First-principles data

α-cristobalite SiO2(101) with 4.9 single silanols per nm², band of the Si-O stretch of OH bonded to Si (2 modes per cell) at the reacting site after the step O-HfBr3* + NH3 → O-HfBr2(NH2)* + HBr (earlier: HfBr4 binds at O-H and loses Br as HBr), 1.6 nm² cell
functional: r2SCAN+rVV10
remark: the product may have lower forms
mean length of the stretching bonds: 1.612 Å
Cartesian force constant between the bond's two atoms (along the bond): 29.0 eV/Å²